* amorphous In-Ga-Zn oxide (In:Ga:Zn = 1:2:1), Ga atom (bonded to 5 O; 3.19 Å from the defect) at interstitial H (charge -1; as H on metal; nearest metals Ga at 1.5 Å, Zn at 2.3 Å, Ga at 3.1 Å, Ga at 3.2 Å and Ga at 3.2 Å): HSE06 on r2SCAN geometries (remark: such values missed their lab check; a learned potential made the glass; usually not the lowest form at this charge; the sign means little, as η is near 1) ⁷¹Ga QCC (C_Q) -10.3 MHz
* amorphous oxide of Ga and Zn in the atomic ratio 2:1, Ga atom (bonded to 4 O; 2.77 Å from the defect) at interstitial H (charge +1; as a hydroxyl; nearest metals Ga at 2.4 Å, Zn at 2.5 Å, Zn at 2.6 Å, Ga at 2.8 Å and Ga at 3.1 Å): HSE06 on r2SCAN geometries (remark: such values missed their lab check; a learned potential made the glass) ⁷¹Ga QCC (C_Q) 18.6 MHz
* amorphous oxide of In and Ga in the atomic ratio 2:1, Ga atom (neighbours O at 1.94, 1.95, 1.98, 1.98 and 1.99 Å; H at 1.83 Å; nearest metal In at 2.86 Å; 1.83 Å from the defect) at an O vacancy holding one H (charge +1; as H on metal; the missing O was bonded to 2 In and 1 Ga; nearest metals In at 1.9 Å, Ga at 2.0 Å, In at 2.5 Å, In at 3.4 Å and In at 3.4 Å): LAK on r2SCAN geometries (remark: such values missed their lab check; a learned potential made the glass) ⁷¹Ga QCC (C_Q) -7.0 MHz, electric field gradient asymmetry parameter 0.60
* amorphous In-Ga oxide (In:Ga = 1:2), Ga atom (bonded to 5 O at 1.86 to 2.06 Å) (the lower in coupling of 2 such), defect-free, quenched sample 8: r2SCAN with semicore states (remark: such values missed their lab check; a learned potential made the glass) ⁷¹Ga QCC (C_Q) -15.7 MHz
* amorphous indium gallium zinc oxide with an atomic ratio of In:Ga:Zn = 1:4:1, Ga atom (neighbours O at 1.82, 1.86, 1.87 and 1.91 Å; nearest metal In at 3.16 Å; 2.28 Å from the defect) at an O vacancy (charge +2; the missing O was bonded to 2 Ga and 1 Zn; nearest metals Zn at 2.0 Å, Ga at 2.3 Å, Ga at 2.6 Å, In at 3.0 Å and Ga at 3.7 Å): DFT (r2SCAN) (remark: such values missed their lab check; a learned potential made the glass; includes a lasting rearrangement of the glass) ⁷¹Ga QCC (C_Q) 10.9 MHz, electric field gradient asymmetry parameter 0.26
* amorphous In-Ga-Zn oxide (In:Ga:Zn = 2:3:1), Ga atom (bonded to 4 O; 2.33 Å from the defect) at an O vacancy holding two H (charge +2; as one H on metal and a hydroxyl; the missing O was bonded to 1 In and 2 Ga; nearest metals Ga at 1.9 Å, In at 1.9 Å, Ga at 3.1 Å, Ga at 3.2 Å and Ga at 3.6 Å): DFT (r2SCAN) (remark: such values missed their lab check; a learned potential made the glass; includes a lasting rearrangement of the glass) ⁷¹Ga QCC (C_Q) 18.1 MHz, electric field gradient asymmetry parameter 0.43
* a-Ga2O3, Ga atom (bonded to 5 O; 3.72 Å from the defect) at an O vacancy with one H 2.3 Å away (charge -1; as H on metal; the missing O was bonded to 3 Ga; the metals nearest to the vacant site are Ga at 1.0 Å, Ga at 1.7 Å, Ga at 3.0 Å, Ga at 3.5 Å and Ga at 3.6 Å): LAK on r2SCAN geometries (remark: such values missed their lab check; a learned potential made the glass; metals trap two of the electrons; includes a lasting rearrangement of the glass; the sign means little, as η is near 1) ⁷¹Ga QCC (C_Q) -14.7 MHz
* amorphous oxide of Ga and Zn in the atomic ratio 1:1, Ga atom (bonded to 4 O; 3.92 Å from the defect) at an O vacancy with one H 2.5 Å away (charge -1; as H on metal; the missing O was bonded to 1 Ga and 2 Zn; the metals nearest to the vacant site are Ga at 1.6 Å, Zn at 1.7 Å, Zn at 2.2 Å, Ga at 2.9 Å and Ga at 3.3 Å): HSE06 on r2SCAN geometries (remark: such values missed their lab check; a learned potential made the glass; metals trap two of the electrons) ⁷¹Ga QCC (C_Q) -11.2 MHz
* a-InGaZnO4, Ga atom (bonded to 5 O; to 4 O without the defect; 3.53 Å from the defect) at interstitial H (charge +1; as a hydroxyl; nearest metals Ga at 2.3 Å, In at 2.5 Å, Zn at 2.5 Å, In at 2.8 Å and In at 3.4 Å): LAK on r2SCAN geometries (remark: such values missed their lab check; a learned potential made the glass; includes a lasting rearrangement of the glass) ⁷¹Ga QCC (C_Q) 12.3 MHz
* amorphous indium gallium zinc oxide with an atomic ratio of In:Ga:Zn = 1:3:2, Ga atom (bonded to 4 O; 1.61 Å from the defect) at an O vacancy (charge 0; the missing O was bonded to 3 Ga; nearest metals Ga at 1.6 Å, Ga at 2.5 Å, Zn at 2.6 Å, Ga at 2.6 Å and Ga at 3.3 Å): LAK on r2SCAN geometries (remark: such values missed their lab check; a learned potential made the glass) ⁷¹Ga QCC (C_Q) 43.9 MHz
* amorphous oxide of In and Ga in the atomic ratio 1:5, Ga atom (neighbours O at 1.81, 1.89 and 1.89 Å; H at 1.59 Å; nearest metal Ga at 3.12 Å; 1.59 Å from the defect) at an O vacancy holding one H (charge +1; as H on metal; the missing O was bonded to 3 Ga; nearest metals Ga at 1.8 Å, Ga at 1.9 Å, Ga at 2.2 Å, Ga at 3.6 Å and Ga at 3.8 Å): DFT (r2SCAN) (remark: such values missed their lab check; a learned potential made the glass) ⁷¹Ga QCC (C_Q) -15.1 MHz, electric field gradient asymmetry parameter 0.24
* amorphous Ga-Zn oxide (Ga:Zn = 5:1), Ga atom (bonded to 4 O; 2.97 Å from the defect) at interstitial H (charge -1; as H on metal; nearest metals Ga at 1.5 Å, Ga at 2.4 Å, Ga at 2.6 Å, Ga at 3.0 Å and Ga at 3.1 Å): LAK on r2SCAN geometries (remark: such values missed their lab check; a learned potential made the glass; usually not the lowest form at this charge) ⁷¹Ga QCC (C_Q) 10.9 MHz
* amorphous Ga-Zn oxide (Ga:Zn = 1:5), Ga atom (bonded to 4 O; 3.70 Å from the defect) at an O vacancy holding two H (charge 0; as two H on metals; the missing O was bonded to 4 Zn; nearest metals Zn at 1.6 Å, Zn at 2.1 Å, Zn at 2.1 Å, Zn at 2.7 Å and Zn at 3.5 Å): HSE06 on r2SCAN geometries (remark: such values missed their lab check; a learned potential made the glass; includes a lasting rearrangement of the glass) ⁷¹Ga QCC (C_Q) 8.9 MHz
* amorphous oxide of In and Ga in the atomic ratio 1:1, Ga atom (bonded to 4 O; to 5 O without the defect; 2.15 Å from the defect) at an O vacancy holding one H (charge +1; as H on metal; the missing O was bonded to 1 In and 2 Ga; nearest metals Ga at 1.6 Å, In at 2.1 Å, Ga at 2.1 Å, In at 3.5 Å and Ga at 3.7 Å): HSE06 on r2SCAN geometries (remark: such values missed their lab check; a learned potential made the glass) ⁷¹Ga QCC (C_Q) -10.9 MHz
* amorphous In-Ga-Zn oxide (In:Ga:Zn = 3:1:1), Ga atom (bonded to 4 O and 1 H; to 4 O without the defect; 1.79 Å from the defect) at interstitial H (charge -1; as H on metal; nearest metals Zn at 1.6 Å, Ga at 1.8 Å, In at 3.1 Å, In at 3.3 Å and In at 3.3 Å): DFT (r2SCAN) (remark: such values missed their lab check; a learned potential made the glass; usually not the lowest form at this charge) ⁷¹Ga QCC (C_Q) 15.5 MHz, electric field gradient asymmetry parameter 0.47
* amorphous Ga-Zn oxide (Ga:Zn = 1:2), Ga atom (neighbours O at 1.80, 1.87, 1.89 and 1.89 Å; nearest metal Zn at 2.96 Å; 3.85 Å from the defect) at interstitial H (charge +1; as a hydroxyl; nearest metals Zn at 2.4 Å, Zn at 2.5 Å, Ga at 2.6 Å, Zn at 2.7 Å and Ga at 3.4 Å): LAK on r2SCAN geometries (remark: such values missed their lab check; a learned potential made the glass; includes a lasting rearrangement of the glass) ⁷¹Ga QCC (C_Q) -11.9 MHz, electric field gradient asymmetry parameter 0.87
* amorphous oxide of In and Ga in the atomic ratio 3:1, Ga atom (neighbours O at 1.89, 1.91, 1.94 and 2.05 Å; H at 1.65 Å; nearest metal In at 3.15 Å; 1.65 Å from the defect) at an O vacancy holding two H (charge 0; as two H on metals; the missing O was bonded to 3 In and 1 Ga; nearest metals Ga at 2.1 Å, In at 2.2 Å, In at 2.2 Å, In at 2.3 Å and In at 3.6 Å): HSE06 on r2SCAN geometries (remark: such values missed their lab check; a learned potential made the glass) ⁷¹Ga QCC (C_Q) -18.2 MHz, electric field gradient asymmetry parameter 0.81
* amorphous In-Ga-Zn oxide (In:Ga:Zn = 3:2:1), Ga atom (bonded to 5 O at 1.86 to 2.21 Å), defect-free, quenched sample 3: LAK on r2SCAN geometries (remark: such values missed their lab check; a learned potential made the glass) ⁷¹Ga QCC (C_Q) 18.4 MHz